First-principles data

At the r2SCAN level, the complex formed by the oxygen vacancy and a calcium substitutional on aluminum in α-aluminum(III) oxide (in the q = +1 charge state) (remark: such values missed their lab check, which had only other elements) shows an initial-state Al 2p binding-energy shift from the perfect crystal (one atom 2.5 Å from the defect's centre) of 0.55 eV, an initial-state Al 2p binding-energy shift from the perfect crystal (one atom 2.6 Å from the defect's centre) of 0.75 eV and an initial-state Al 2p binding-energy shift from the perfect crystal (one atom 2.7 Å from the defect's centre) of 0.77 eV.
According to r2SCAN, the complex formed by hydrogen in an interstitial position and an yttrium substitutional on aluminum in w-aluminium nitride (in the q = -1 charge state) (remark: such values missed their lab check, which had only other elements) has an initial-state Al 2p binding-energy shift from the perfect crystal (mean over 2 atoms 2.3 Å from the defect's centre) of -0.71 eV, an initial-state Al 2p binding-energy shift from the perfect crystal (mean over 2 atoms 2.8 Å from the defect's centre) of -0.46 eV, an initial-state Al 2p binding-energy shift from the perfect crystal (one atom 3.2 Å from the defect's centre) of -0.53 eV and an initial-state Al 2p binding-energy shift from the perfect crystal (one atom 3.5 Å from the defect's centre) of -0.41 eV.